formula; space group; method; result; observed
Al4In2Ga2Te3Se5; Pm; r2SCAN+D3(BJ); "density ρ 4.600 g/cm³; mean NN distance 2.506 Å; a-axis length 6.812 Å; b 3.934 Å; angle between the a and c axes of the conventional cell 90.20 °; In–neighbour distance averaged over the 4 closest atoms 2.710 Å"; -
Cs₃SbAsI₉; No. 156; DFT (r2SCAN); "density ρ 4.527 g/cm³; mean NN distance 3.163 Å; a-axis length 8.435 Å; c 10.34 Å; Sb–neighbour distance averaged over the 6 closest atoms 3.019 Å; As–neighbour distance averaged over the 6 closest atoms 2.905 Å"; -
Zr₄PtPd₃Si₃Ge; No. 6; DFT (PBE); "density ρ 8.540 g/cm³; mean NN distance 2.595 Å; a-axis length 6.667 Å; b 3.935 Å; c 7.680 Å; angle between the a and c axes of the conventional cell 90.19 °"; -
ZrSiO4; C2; DFT (PBEsol); "density ρ 2.171 g/cm³; mean NN distance 1.705 Å; a-axis length 5.847 Å; b 10.13 Å; c 9.471 Å; angle between the a and c axes of the conventional cell 90.00 °"; ZrSiO4 (zircon, I41/amd): density = 4.69 g/cm³ (298 K)
ordered ZnTe₀.₇₅S₀.₂₅; No. 215; DFT (PBE); "density ρ 5.208 g/cm³; mean NN distance 2.515 Å; a-axis length 5.997 Å; Te–neighbour distance averaged over the 4 closest atoms 2.657 Å; S–neighbour distance averaged over the 4 closest atoms 2.430 Å"; -
ordered Hf₀.₇₅Zr₀.₁₂₅Ti₀.₁₂₅O₂; No. 38; DFT (PBEsol); "density ρ 9.337 g/cm³; mean NN distance 2.008 Å; a-axis length 7.127 Å; b 7.090 Å; c 10.32 Å; Ti–neighbour distance averaged over the 4 closest atoms 1.879 Å"; -
HfTa₇C₅; No. 160; DFT (PBEsol); "density ρ 14.71 g/cm³; mean NN distance 2.173 Å; a-axis length 6.237 Å; c 15.13 Å; Hf–neighbour distance averaged over the 3 closest atoms 2.245 Å; Ta–neighbour distance averaged over the 3 closest atoms 2.173 Å"; -
ScTaPbGe3; C2; DFT (PBE); "density ρ 9.369 g/cm³; mean NN distance 2.782 Å; a-axis length 5.400 Å; b 9.147 Å; c 5.354 Å; angle between the a and c axes of the conventional cell 119.2 °"; -